compound  theory  result
a Σ7(123) grain boundary in Mo with S for its tight atom, in a 2-fold cell  LDA (Quantum ESPRESSO, on a learned potential's structure, mesh ang: 32)  E_seg per defect -2.00 eV; EGB 1.21 J m⁻²
O-decorated Ru (10-13) grain boundary (interstitial site 1 + tight substitutional site)  r2SCAN (CP2K, on a learned potential's structure, mesh ang: 28, transmission mesh ang: 130)  specific resistance 0.657 fΩ m²